S substituting for Al at the coincidence interface of Al3Sc(111) with Ti-terminated TiN(111), substituting for Al 3.6 Å from the interface plane, one solute atom per 0.87 nm², matched at 1:4 surface cells, rotated by 0°, TiN strained by -3.4% and -3.4%; r2SCAN (remark: not checked against measurements; an idealized interface, with no sites tried inside the TiN); segregation energy relative to a substitutional site in bulk Al3Sc (negative = favorable segregation) -0.27 eV
Sc-site W at the [001] symmetric tilt Σ5 (310) boundary in the L1₂ intermetallic Al3Sc, solute replacing Sc at 2.2 Å from the GB plane, coverage of 1 atom per 1.06 nm²; r2SCAN (remark: not checked against measurements); segregation energy relative to a substitutional site in bulk Al3Sc (negative = favorable segregation) -0.35 eV
Si substituting for Sc at the coincidence interface of Al3Sc(111) with Ru(0001), one solute atom per 0.87 nm², matched at 3:13 surface cells, rotated by 16.1°, Ru strained by 2.7% and 2.7%; RPBE (remark: not checked against measurements; an idealized interface, with no sites tried inside the Ru; the solute relaxes over 1 Å off that site); segregation energy at the most stable site, relative to a substitutional site in bulk Al3Sc (negative = favorable segregation) -1.66 eV
Al3Sc(111)/O-terminated α-quartz SiO2(0001) coincidence interface with S substituted on Al sites, solute at the most open of the Al sites, 0.87 nm² of interface per solute, matching 3:4 surface unit cells, rotated 30°, SiO2 at 1.7% and 1.7% strain; r2SCAN (remark: not checked against measurements; an idealized interface, with no sites tried inside the SiO2; the partner has distorted; a lower structure may exist; the solute relaxes over 1 Å off that site); segregation energy relative to a substitutional site in bulk Al3Sc (negative = favorable segregation) -2.29 eV